{"formula": "zinc-blende InP", "sg": "F-43m", "case": "Bi on In's site, in its lowest form at each charge", "xc": "r2SCAN", "diagonal component of the isotropic elastic dipole tensor, P11 = P22 = P33 (charge state +2, EF at VBM, positive for lattice expansion) [eV]": 5.5}
{"formula": "zinc-blende GaP", "case": "Ar at an interstitial site, in the lowest form on its migration path", "xc": "HSE06", "remark": "not checked against measurements", "principal value of the isotropic elastic dipole tensor, P, for q = 0 (positive = expansive) [eV]": 14.7}